Computed values

ZB indium(III) phosphide, Ag_In / HSE / upper limit of the stable charge-state range 0.00 e / lowest stable defect charge state -2 e
Al7BN8 in Cm, C_Al, chemically ordered alloy, 4b site, 4 N neighbors, mean bond length 1.90 Å / DD-RSH-CAM (remark: this method missed its lab check) / upper limit of the stable charge-state range 1 e / lowest stable defect charge state -1 e